Within PBEsol on HSE06 geometries, the Ca-Cd pair (Ca_Ga–Cd_Ga) in α-GaN (charge +1, spin 3/2, about C1 symmetry, nucleus: Ca with 4 N at 2.19 to 2.26 Å, part of the defect, 2.26 Å from the atom with the most spin) (remark: a state with opposed spins is lower; the ground state is unsure; the isotropic part lacks core polarization) is found to have an isotropic ⁴³Ca hyperfine coupling a of 2.27 MHz and an anisotropic ⁴³Ca hyperfine constant b (A∥ = a + 2b) of -1.40 MHz.